compound & space group & theory & remark & ΔH$_f$ [eV atom⁻¹] & lab value \\
\hline
PbFeO$_2$ & P4/mmm, tetragonal & PBEsol & doubtful: it includes the strain energy of another functional's geometry & -1.0 & - \\
chromium(III) selenide & R$\bar{3}$, rhombohedral & r²SCAN & doubtful: it includes the strain energy of another functional's geometry & -0.7 & Cr2Se3 (γ): formation enthalpy -246.7 kJ/mol (298 K) \\
InGaAlN$_3$ & Imm2, orthorhombic & RPBE & - & -0.2 & - \\
SiGe & Cm, monoclinic & PBEsol & - & 0.0 & - \\
CoAgCu & P3m1, trigonal & PBEsol & not the ground state & 0.3 & - \\
Mo$_2$SSe$_2$Te & P3m1, trigonal & PBE+D3(BJ) & - & -0.6 & - \\
CuFeC & Fdd2, orthorhombic & PBE & - & 0.2 & - \\
W3Mo & Pm-3n & PBEsol & - & 0.1 & - \\
barium titanium sulfide & R3m, rhombohedral & MACE-MPA-0 (machine-learned potential) & - & -1.6 & - \\
PZT 50/50 & Fm$\bar{3}$m, cubic & revPBE & doubtful: it includes the strain energy of another functional's geometry & -2.2 & - \\
PbHgSeTe & R3m, rhombohedral & LDA & - & -0.3 & - \\
MgCd$_2$Se$_2$Te & P3m1, trigonal & PET-OMAD-S (machine-learned potential) & - & -0.7 & - \\